Calculated properties

monoclinic Ca5Bi2I4 (space group No. 10) | r²SCAN+rVV10 | formation enthalpy: -1.47 eV per atom
Rh2AlSi2 (space group P-3m1) | r2SCAN meta-GGA | formation enthalpy: -0.73 eV per atom
LiBa32Y16O48F15 (space group Cm) | r2SCAN meta-GGA | formation enthalpy: -3.41 eV per atom
rhombohedral Sb2SiTe4 (space group No. 166) | rev-vdW-DF2 | formation enthalpy: -0.03 eV per atom
triclinic Ag8BiIn8Te7S7At (space group No. 1) | HSEsol | formation enthalpy: -0.38 eV per atom
Ti2S3 (space group P63/mmc) | r²SCAN+rVV10 | formation enthalpy: -1.57 eV per atom
tetragonal HgF2 (space group No. 136) | HSE06 hybrid DFT | formation enthalpy: -1.49 eV per atom; vs experiment: HgF2 (cubic, Fm-3m): formation enthalpy = -421 kJ/mol, or -1.45 eV/atom
AlIr2O6 (space group P42/mnm) | r2SCAN meta-GGA | formation enthalpy: -1.58 eV per atom
orthorhombic CoGeTe (space group No. 61) | r2SCAN meta-GGA | formation enthalpy: -0.12 eV per atom
monoclinic Lu3HfV4O12 (space group No. 11) | r²SCAN+U | formation enthalpy: -3.21 eV per atom
tetragonal Rb3Ca2Br7 (space group No. 139) | r²SCAN+rVV10 | formation enthalpy: -2.15 eV per atom
monoclinic CaHf2N2 (space group No. 12) | r2SCAN meta-GGA | formation enthalpy: -1.35 eV per atom